First-principles data

## Ga₂AlN₂P (space group #44)
HSE06 results
computed band gap: 1.07 eV

## HfGeO4 (space group I-4m2)
LMBJ results
hole mass (harmonic mean over directions): 3.760 m_e

## MnCoPtAl (space group #216)
PBEsol results
magnetic moment: 1.25 μB per atom

## ordered Si₀.₅Ge₀.₁₂₅Sn₀.₃₇₅ (space group #3), uniaxial strain ε = +1.2% along [001]
HSE12s results
volume: 25.5 Å³ per atom

## ZrTiPt (space group #74)
PBEsol results
longitudinal speed of sound in a polycrystal: 5.141 km/s
transverse speed of sound in a polycrystal: 2.717 km/s
elastic Debye temperature: 349.0 K

## FeIrCu₂ (space group #99)
HSE06 results
remark: not the ground state
magnetic moment: 0.91 μB per atom

## Mg₄NbO₅ (space group #87)
PBEsol results
elastic constant C33: 359.8 GPa
elastic constant C44: 87.57 GPa
Poisson's ratio (Hill average): 0.269
longitudinal speed of sound in a polycrystal: 7.856 km/s
transverse speed of sound in a polycrystal: 4.417 km/s
elastic Debye temperature: 683.0 K

## Y₂PdGa (space group #38)
SCAN results
formation energy: -0.88 eV per atom

## HgZn₃TeSe₃ (space group #6)
PBEsol results
formation energy: -0.48 eV per atom

## Ta4P4TeSe3 (space group C2)
HSE06 results
volume: 17.7 Å³ per atom

## ZrAuZn₂ (space group #225)
WC results
formation energy: -0.34 eV per atom

## ZrPdAgSn (space group F-43m)
HSE12s results
remark: without LO-TO splitting
highest zone-center phonon: 161 cm⁻¹